{"compound": "Fe2Co3Ni3", "space_group": "Pmc2_1", "system": "+3.6% shear strain between [001] and [010]", "method": "DFT-PBEsol", "density of states within about 0.4 eV of the Fermi level [states/eV per atom]": 0.924, "spin polarisation near the Fermi level [%]": -42.74, "largest spin moment on one atom [μB]": 2.650, "energy relative to the unstrained cell [meV/atom]": 2.617, "shear stress [GPa]": 2.150}
{"compound": "TaNb3C4", "space_group": "P-6m2", "method": "PET-OMAD-S (machine-learned potential)", "formation energy [eV per atom]": -0.4}
{"compound": "Mo3Se5S", "system": "two-dimensional structure", "method": "r²SCAN+rVV10", "remark": "doubtful", "ionization potential [eV]": 5.8}
{"compound": "Ag2TaNbO6", "space_group": "Fm-3m", "method": "DFT-PBEsol", "volume [Å³ per atom]": 12}
{"compound": "Ga2NP", "space_group": "R3m", "method": "DFT-PBEsol", "volume [Å³ per atom]": 16}
{"compound": "hcp Ni", "space_group": "P63/mmc", "method": "MACE-MPA-0 (machine-learned potential)", "energy relative to the fcc structure [meV/atom]": 14.81}
{"compound": "FeNbSe4", "space_group": "P-6m2", "system": "-0.75% uniaxial strain along [11-20]", "method": "rev-vdW-DF2", "lattice constant c [Å]": 12.25, "density [g/cm³]": 6.367, "mean distance to the nearest neighbour [Å]": 2.506, "shortest distance from Fe to its first shell of neighbours [Å]": 2.421, "longest distance from Fe to its first shell of neighbours [Å]": 2.426, "mean transverse strain [%]": 0.184}
{"compound": "Ti2CN", "space_group": "Pmmn", "method": "GFN1-xTB (tight binding)", "volume [Å³ per atom]": 10}